Calculated properties

CaCdSn2Se4 (P2/m), N-for-Se substitution (N_Se), Wyckoff position 2m at (0.26, 0, 0.76), chemical-potential limit giving the lowest defect formation energy / r2SCAN+rVV10 with HSE06 band edges / formation energy with the Fermi level at midgap 2.46 eV
Mg2Cd2TeSe3 (C2), N on Te's site, in the growth that favours it most / r2SCAN+rVV10 with HSE06 band edges (remark: further charges may be stable) / formation energy with the Fermi level at midgap 2.31 eV
BaPd(SO4)2 (C2/m), Pd vacancy, in the growth that favours it most / r2SCAN with HSE06 band edges (remark: further charges may be stable) / formation energy with the Fermi level at midgap 1.31 eV
Ba3In2O6 (I4/mmm), Ba vacancy, site 4e at 0 0 0.18, in the growth that favours it most / r2SCAN with HSE06 band edges (remark: further charges may be stable) / formation energy with the Fermi level at midgap 2.75 eV
SrSiO3 (Pm-3m), Si self-interstitial (Si_i), in the growth environment that most promotes this defect / r2SCAN with HSE06 band edges (remark: further charges may be stable) / formation energy with the Fermi level at midgap 4.63 eV
monazite-type BiPO4, Cl-for-O substitution (Cl_O), 4e (0.18, 0.51, 0.24), under optimal growth conditions for forming this defect / r2SCAN with HSE06 band edges (remark: further charges may be stable) / formation energy with the Fermi level at midgap 1.28 eV
Na8Si7O18 (R-3m), O vacancy (V_O), 18h site at (0.08, 0.92, 0.09), under the most favorable growth conditions for the defect / r2SCAN with HSE06 band edges (remark: The perfect crystal gains by a distortion that a defect or a carrier set off in another calculation, so it is probably unstable at 0 K, and these numbers are for the undistorted form) / formation energy with the Fermi level at midgap 1.43 eV
CaMgSe2 (R-3m), Ca vacancy (V_Ca), in the growth environment that most promotes this defect / r2SCAN with HSE06 band edges / formation energy with the Fermi level at midgap -0.49 eV
Li2Mg2P3O9N (P213), interstitial H (H_i), in the growth environment that most promotes this defect / r2SCAN with HSE06 band edges / formation energy with the Fermi level at midgap 1.69 eV
MgBe2Te3 (Cc), Pr-for-Mg substitution (Pr_Mg), in the growth environment that most promotes this defect / r2SCAN+rVV10 with HSE06 band edges (remark: further charges may be stable) / formation energy with the Fermi level at midgap 2.27 eV
Cu2HgSiS4 (Pmn21), Li on Hg's site, in the growth that favours it most / r2SCAN with HSE06 band edges / formation energy with the Fermi level at midgap 0.01 eV
Tb3ONSe2 (C2/m), N vacancy (V_N), in the growth environment that most promotes this defect / r2SCAN with HSE06 band edges (remark: further charges may be stable) / formation energy with the Fermi level at midgap 0.06 eV
InSiSe3 (C2/m), As-for-Se substitution (As_Se), 4i site at (0.31, 0, 0.39), under the growth conditions most favorable for the defect / r2SCAN+rVV10 with HSE06 band edges / formation energy with the Fermi level at midgap 0.43 eV
gamma-BiB3O6 (P21/c), B vacancy (V_B), 4e (0.32, 0.66, 0.79), under optimal growth conditions for forming this defect / r2SCAN with HSE06 band edges / formation energy with the Fermi level at midgap 2.57 eV
tetragonal Sr2ZnMoO6, Mo on the Zn site (Mo_Zn), in the growth environment that most promotes this defect / r2SCAN with HSE06 band edges (remark: further charges may be stable) / formation energy with the Fermi level at midgap -5.46 eV
orthorhombic Bi4Ti3O12 (Aea2), Ti vacancy (V_Ti), at (0, 0, 0.46) on Wyckoff site 4a, growth optimized to form this defect / r2SCAN with HSE06 band edges (remark: By its imaginary polar vibration the perfect crystal would distort at 0 K, and these numbers are for the undistorted form) / formation energy with the Fermi level at midgap 1.34 eV